Simulation summary

monoclinic HfO2, rhenium-on-hafnium substitution (Re_{Hf}), net spin 1 μB at charge -2 and 0 μB at charge -3, in a metastable form at charge -2 by r²SCAN (remark: one charge is never the lowest (negative U); such values missed their lab check) -> relaxation energy (charge -2, from the geometry of charge -3) 0.80 eV, Huang Rhys factor (charge -2, from the geometry of charge -3) 20, effective phonon energy (charge -2, along the -2/-3 configuration coordinate) 30 meV, relaxation energy (charge -3, from the geometry of charge -2) 0.74 eV, Huang Rhys factor (charge -3, from the geometry of charge -2) 19, effective phonon energy (charge -3, along the -2/-3 configuration coordinate) 30 meV